First-principles data

## ZrNiSi (space group Imm2), (100) facet, 9.8 Å thick
HSE06 hybrid DFT results
workfunction: 4.21 eV

## MgZr₂N₃ (space group Pnma), (001) facet, 9.5 Å thick
HSE06 hybrid DFT results
workfunction: 2.42 eV

## LaIrRhSnP (space group P4/nmm), (100) facet, 4.1 Å thick
HSE06 hybrid DFT results
workfunction: 4.01 eV

## NiTi (space group P2₁/m), (001) facet, 13.9 Å thick
rMS-RPBEl results
workfunction: 3.79 eV

## Sr₂Au₃Ga₆ (space group P6̄2m), (101̄0) facet, 20.3 Å thick
HSE06 hybrid DFT results
workfunction: 3.40 eV

## Ba₃Au, slab cut parallel to the (112̄0) plane, thickness ≈ 14 Å, Cu substituted for the outermost Au
BEEF-vdW results
workfunction: 2.60 eV

## Ni₃Ge (space group I4/mmm), (100) facet, 9.0 Å thick
SCAN+rVV10 results
workfunction: 4.90 eV

## Co₂NiAl (space group I4̄m2), (100) facet, 3.6 Å thick
HSE06 hybrid DFT results
remark: doubtful
workfunction: 4.07 eV

## Fe₃Al₂Si (space group P6₃/mmc), (101̄0) facet, 12.4 Å thick
HSE06 hybrid DFT results
workfunction: 4.40 eV

## Mn₂FeGe, slab cut parallel to the (110) plane, thickness ≈ 8 Å, Re substituted for the outermost Mn
r2SCAN meta-GGA results
remark: doubtful
workfunction: 4.79 eV

## Au3Ag8 (space group C2/m), (100) surface, 4.4 Å film
r²SCAN+SOC results
workfunction: 4.46 eV

## Nb₄W₃ (space group Cm), (010) facet, 8.0 Å thick
DFT (PBEsol) results
workfunction: 3.97 eV